{"compound": "interfacial Zn at coincident Ru(0001)/3C-SiC(111) (Si-terminated)", "system": "A = 0.76 nm² per solute, coincidence lattice of 4:3 surface meshes, azimuthal rotation 30°, SiC strained by 1.4% and 1.4%", "method": "PBEsol", "remark": "not checked against measurements; an idealized interface, with no sites tried inside the SiC", "segregation energy at the most stable site, relative to a substitutional site in bulk Ru (negative = favorable segregation) [eV]": -0.68}